Simulation summary

## β-Ni2As2O7 (C2/m, no. 12)
r²SCAN+U results
shear modulus: 55.0 GPa
Young's modulus: 145 GPa
Poisson ratio: 0.32
density: 4.93 g/cm³
hydrostatic bulk modulus: 131 GPa
universal anisotropy index: 0.43

## tetragonal ordered Cd0.5Zn0.5Se (P-4m2, no. 115)
r²SCAN+rVV10 results
shear modulus: 20.3 GPa
Young's modulus: 54.9 GPa
Poisson ratio: 0.35
density: 5.52 g/cm³
hydrostatic bulk modulus: 60.4 GPa
universal anisotropy index: 0.94